DFT results

When CaMgGaSiAs (P3m1) is calculated with r²SCAN, the V/N is 22 A^3/atom.

We ran r²SCAN on Ce3Y5O13 (R-3) and found that its V/N is 15 A^3/atom.